Simulation summary

According to RPBE, substitutional Rh on the Ni site at the 1/2⟨110⟩ edge dislocation in cubic Ni [Fm-3m, #225] (b = 1/2⟨110⟩, line direction ⟨112⟩, slip plane (111), defect spacing of 8.7 Å along the line) has a nearest-neighbor distance of Rh at the dislocation core of 2.48 Å, a Loewdin partial charge of the rhodium atom at the dislocation core of -0.13 e, a Hirshfeld μ(Rh), core site of 0.66 μB, a separation between the most favourable binding site and the centre of the dislocation core of 2.9 Å and an excess Voronoi volume of its most stable site in the clean dislocation core of 6.3 %.

At the GGA-PBEsol level, substitutional Rh on the Pd site at the 1/2⟨110⟩ edge dislocation in cubic Pd [Fm-3m, #225] (b = 1/2⟨110⟩, line direction ⟨112⟩, slip plane (111), defect spacing of 9.5 Å along the line) shows a nearest-neighbor distance of Rh at the dislocation core of 2.58 Å, a Loewdin partial charge of the rhodium atom at the dislocation core of 0.14 e, a separation between the most favourable binding site and the centre of the dislocation core of 4.2 Å and an excess Voronoi volume of its most stable site in the clean dislocation core of -2.2 %.

According to r²SCAN, Rh substituting for Si at the vacancy-type Frank partial dislocation in cubic Si [Fd-3m, #227] (Burgers vector 1/3⟨111⟩, line along ⟨110⟩, fault plane (111), core structure: 5/7 ring, with every atom fourfold, one defect per 15.4 Å of line) has a dNN(Rh), bulk, q = +1 of 2.33 Å and a q_Löwdin(Rh), bulk, defect charge +1 of 0.17 e.

At the r²SCAN level, an interstitial Rh atom in normal-density a-SiO₂ generated by bond switching (q = +3, ensemble mean over amorphous models, lowest-energy site in each) (remark: this method missed its lab check; the glass is a bond-switching model) shows a distance from Rh to its nearest neighbor of 2.00 Å.